Calculated properties

- tetragonal BaO2 in I4/mmm, (001) surface, 13.8 Å film: MS2 (remark: doubtful: it includes the strain energy of another functional's geometry) surface energy per unit area 0.30 J/m^2